orthorhombic GaAlCu$_{2}$O$_{4}$ in Imm2 was studied in GGA-PBEsol (remark: doubtful), where its hole effective mass (harmonic mean over directions) equals 2.216 m_0.
ErScC4 in Pmmm was studied in PET-OMat-S (machine-learned potential), where its bulk modulus K equals 171 GPa.